A neutral native As interstitial (Asᵢ) in trigonal As2 C2 Mn1 Ti3 [P3m1] (32-atom cell, from the pure elements) was studied in HSE06 (remark: doubtful: it includes the strain energy of another functional's geometry), where its formation energy E_f equals 6.48 eV.
A neutral In-on-Pd antisite defect (In_Pd) (next to 4 In and 8 Pd) in tetragonal Hf1 In1 Pd6 [P4/mmm] (32-atom cell) was studied in PBEsol, where its DOS near E_F (about ±0.4 eV) equals 0.204 states/eV per atom.
Within r2SCAN, a Ta atom occupying a Cd lattice site (Ta_Cd) in wurtz-stannite Ag₂CdSiS₄ (1 in 4) is found to have an a of 7.559 Å, a b-axis lattice constant of 7.105 Å, a lattice constant c of 6.515 Å, a ⟨d⟩ from the doped site to its 4 NNs of 2.378 Å and a volume change per atom of -1.712 %.
Within r2SCAN, a thin (112̄0)-oriented layer of La1 Ni1 Si2 (about 8 Å thick (on the ordered crystal's own axes)) is found to have a DOS near E_F (about ±0.2 eV) of 0.381 states/eV per atom.
tetragonal Cu2 Ru1 Ti3 [P4/mmm] was studied in PBEsol+DMFT, where its max. long-lived d moment (PM state) equals 0.632 Bohr magnetons and its largest unscreened (instantaneous) d-shell local moment equals 1.750 Bohr magnetons.
A neutral native P interstitial (Pᵢ) in orthorhombic As1 B4 P1 Sb2 [Pmm2] (64-atom cell) was studied in r2SCAN (remark: doubtful: the moment doesn't fit the electron count, so bands are partly filled on this k-mesh), where its cell spin magnetic moment equals 0.503 Bohr magnetons and its largest single-site spin moment (m_max) equals 0.050 Bohr magnetons.
The (010) face of monoclinic Si [P2₁/m] (5.8 Å film, hydrogen-capped) was studied in HLE16, where its computed smallest valence-to-conduction band gap at the same k-point equals 3.037 eV. Experiment gives bulk Si (Fd-3m) a smallest direct gap of 3.4 eV (300 K).
A C atom occupying a Si lattice site (C_Si) (next to 2 Ge and 2 Sn) in orthorhombic ordered Sn₀.₃₇₅Ge₀.₃₇₅Si₀.₂₅ [Pmm2] (1 in 8) was studied in r2SCAN, where its substitution energy equals 2.53 eV.
Mo2RhNi [Pmmm] was studied in HSE06 (remark: doubtful: it includes the strain energy of another functional's geometry), where its E_form equals -0.03 eV/atom.
Within PBEsol, tetragonal Bi2 Sn1 Zn1 [I4̄2d] is found to have an elastic stiffness c33 of 55.51 GPa, an elastic stiffness c44 of 20.62 GPa, an isotropic Poisson ratio (VRH) of 0.326, a polycrystalline P-wave velocity of 2.885 km s⁻¹, a shear sound speed (polycrystalline) of 1.466 km s⁻¹ and a Debye temperature (elastic) of 150.8 K.
A thin (0001)-oriented layer of Li (about 15 Å thick) was studied in HSE12, where its workfunction equals 3.22 eV.
A neutral Ti-on-Zr antisite in TiZrCN [R3m] (28-atom cell) was studied in r2SCAN, where its DOS near E_F (about ±0.4 eV) equals 0.299 states/eV per atom.
Within PBEsol+D3(BJ), a nanosheet of rhombohedral I6 Li2 Se1 [R3̄] (2 layers) is found to have an ionization energy of 6.16 eV.
A Se atom occupying a Te lattice site (Se_Te) (next to 3 Hg and 1 Mg) in monoclinic Hg2 Mg1 S1 Te2 [Cm] (1 in 12) was studied in HSE06, where its computed width of the largest electronic gap close to E_F equals 0.850 eV and its computed gap between the highest occupied and lowest unoccupied levels equals 0.850 eV.
trigonal Mn2 O6 Ti1 [P3̄1m] was studied in PBEsol+SOC (remark: not the ground state), where its computed band gap equals 0.82 eV.
Within r2SCAN, triclinic Nb3 O12 Sn2 Ta1 [P1] is found to have an E_form of -2.63 eV/atom.
A Cl atom occupying a S lattice site (Cl_S) (site 1 of 3) in monoclinic Mo3 S3 Se5 W1 [Pm] (1 in 6) was studied in LDA, where its computed width of the largest electronic gap close to E_F equals 0.509 eV and its computed gap between the highest occupied and lowest unoccupied levels equals 0.000 eV.
ScRhAu2 [I4/mmm] was studied in r2SCAN, where its E_form equals -0.69 eV/atom.
A Ba atom occupying a K lattice site (Ba_K) in orthorhombic C2 Hg1 I1 K1 N2 [Cmcm] (1 in 6) was studied in HSE06 (remark: doubtful), where its substitution energy equals -0.37 eV.
A P atom occupying a S lattice site (P_S) in tetragonal C4 Cd1 Hg1 N4 S4 [I4̄] (12.5% P) was studied in r2SCAN, where its a equals 11.64 Å, its lattice constant c equals 4.271 Å, its average distance from the impurity site to its closest neighbour equals 1.733 Å and its volume change per atom equals 1.038 %.
The (100) face of orthorhombic Al5 Cu2 Ni3 [Cmmm] (8.1 Å film) was studied in PBEsol, where its workfunction equals 4.74 eV.
Within PBEsol, hexagonal Cu1 Pt1 Sn2 Zn3 [P6₃/mmc] is found to have a DOS near E_F (about ±0.4 eV) of 0.267 states/eV per atom.
A Fe atom occupying a Ni lattice site (Fe_Ni) in monoclinic Al4 Cu2 Ni1 Rh1 [C2] (1 in 4) was studied in r2SCAN, where its DOS near E_F (about ±0.4 eV) equals 0.313 states/eV per atom, its spin polarization near the Fermi level equals -1.23 %, its cell spin magnetic moment equals 1.394 Bohr magnetons and its largest single-site spin moment (m_max) equals 1.671 Bohr magnetons.
The (010) face of orthorhombic Co2 La2 Mg1 [Immm] (11.4 Å film) was studied in HSE06 (remark: doubtful: it includes the strain energy of another functional's geometry), where its surface energy equals 0.87 J/m2.
Within GAM, the (101) face of tetragonal Ag2 Co1 Cu2 [I4/mmm] (8.1 Å film) is found to have a workfunction of 4.21 eV.
monoclinic Li2 Mg1 S2 Se2 Zr1 [P2/m] was studied in HSE06 (remark: doubtful: it includes the strain energy of another functional's geometry), where its E_form equals -1.52 eV/atom.
orthorhombic Al1 As1 In2 N2 [Imm2] was studied in r2SCAN, where its DOS near E_F (about ±0.4 eV) equals 0.036 states/eV per atom.
The (100) face of monoclinic Al3 Cu7 [C2/m] (6.4 Å film) was studied in r2SCAN+D4 (remark: doubtful), where its DOS near E_F (about ±0.2 eV) equals 0.418 states/eV per atom.
Within HSE06, the (001) face of orthorhombic Ir1 V11 [Immm] (18.7 Å film) (remark: doubtful: it includes the strain energy of another functional's geometry) is found to have a surface energy of 2.98 J/m2.
A Sn atom occupying a Sc lattice site (Sn_Sc) (site 2 of 3) in orthorhombic ordered Sc₀.₇₅In₀.₂₅N [Pmmn] (1 in 12) was studied in r2SCAN, where its substitution energy equals 5.35 eV.
Within HSE06, a neutral Ga vacancy (V_Ga) (site 2 of 3) in orthorhombic Ga3 In4 Sb7 [Imm2] (28-atom cell) is found to have a computed gap between the highest occupied and lowest unoccupied levels of 0.000 eV.
Within PBEsol, a neutral Ba vacancy (V_Ba) in tetragonal Ag6 As5 Ba2 [I4/mmm] (26-atom cell, from the pure elements) is found to have a formation energy E_f of 3.56 eV.